Formula	Case	Method	Remark	Result
gas-phase reaction Hf(CH3O)3Cp + cyclo[OSiH2OSiH2OSiH2] → Hf(OSiH2OSiH2OSiH2OCH3)(CH3O)2Cp	second reactant: a molecular model of a siloxane ring of three Si; surface modeled: silica	ωB97X-D3(BJ)	-	activation entropy at 298 K and 1 bar relative to the separated reactants on the singlet surface -226.1 J/(mol K); ZPE contribution to ΔH‡ relative to the separated reactants on the singlet surface 9.6 kJ mol⁻¹
an O vacancy in amorphous In-Ga-Zn oxide (In:Ga:Zn = 5:1:6)	162-atom sample no. 7	HSE06 + transition-state theory with r2SCAN prefactors	a learned potential made the glass; not checked against measurements; the highest saddle's energy is only estimated; corrected for the glass's own relaxation	activation energy of the defect diffusion coefficient, charge +2, 100–400 °C 1.29 eV; log10 D_0 (cm²/s), q = +2, 100–400 °C -1.4
delta-ZnCl2 (100)	reaction Zn* + 2 Cl* + 2 NMe3(g) → Zn vacancy + ZnCl2(NMe3)2(g) at a top Zn atom (originally bonded to 4 Cl), in-plane supercell area: 1.82 nm2	HSE06-D3(BJ)//r2SCAN+rVV10	not checked against measurements	net reaction energy per atom removed 0.56 eV
(2×1)-reconstructed Si0.5Ge0.5(100) with each dimer atom capped by a single H	C atom (in CF2; bonded to 2 F, and to Si and Ge of the surface) of reacted CF2 (inserted into a surface Ge-Si bond), at a coverage of 0.82/nm²	r2SCAN ΔSCF on r2SCAN+rVV10 geometries	one random arrangement of the alloy; other products may be lower	C 1s binding energy (referenced to the vacuum level of the adsorbate-free surface, calibrated to one measured line) 292.12 eV
a-InGaZnO (In:Ga:Zn = 2:1:2)	H atom (neighbours In at 1.92 Å (which has 5 O), Zn at 2.04 Å (3 O), In at 2.13 Å (5 O); nearest O at 2.33 and 2.60 Å) at an O vacancy holding one H (charge -1; as H on metal; the missing O was bonded to 2 In and 2 Zn; nearest metals Zn at 2.0 Å, In at 2.1 Å, In at 2.3 Å, Zn at 2.4 Å and Ga at 2.7 Å)	DFT (r2SCAN)	such values missed their lab check, which had only other elements; a learned potential made the glass; it may ionize in a larger cell; metals trap two of the electrons, and in HSE06 such forms are almost never as stable as charge +1	C_Q(²H) -0.030 MHz; quadrupolar asymmetry parameter η_Q 0.87
the reaction Ru(acac)2* + O* → Ru(acac)* + CH3C(O)2CHC(CH3)O* on Ru(10-15)	acac: acetylacetonate	harmonic transition-state theory on r2SCAN+rVV10//rev-vdW-DF2	the same calculation in rev-vdW-DF2 missed its lab check on barriers; a much lower path may exist	log10(k_f/s⁻¹) at 200 °C, per site at unit coverages -13.2; log10(k_f/s⁻¹) at 300 °C, per site at unit coverages -8.8; log10(k_f/s⁻¹) at 400 °C, per site at unit coverages -5.6; log10(k_rev/s⁻¹) at 300 °C, per site at unit coverages -5.3
amorphous InGaZnO4	H atom (neighbours Zn at 1.97 Å (which has 4 O); nearest O at 2.06 and 2.45 Å) with the most spin in its sphere at interstitial H (charge 0; as H on metal; nearest metals Zn at 2.0 Å, Ga at 2.5 Å, Zn at 2.6 Å, Ga at 2.8 Å and Ga at 3.2 Å)	LAK on r2SCAN geometries	a learned potential made the glass; the structure isn't a minimum in HSE06; this form is never the stable one in HSE06	¹H Fermi contact hyperfine coupling 1128 MHz; A_min(¹H) (hyperfine principal value of smallest magnitude) 1122 MHz; ¹H hyperfine interaction along the principal axis of second-strongest coupling 1129 MHz; principal value of A(¹H) with the largest magnitude 1133 MHz
parallel bilayer of WSi2N4 with its upper layer shifted 1/6 of the cell's long diagonal from AbBcBbA AbBcBbA stacking	sites lettered from the bottom, anions in capitals, AbBcBbA BcCaCcB is at 1/3	r2SCAN+rVV10	not checked against measurements	energy relative to AbBcBbA BcCaCcB stacking 38.24 meV per unit cell; vertical separation between the closest atomic planes of neighboring layers 3.254 Å; potential step ΔV (upper minus lower vacuum) 26.7 mV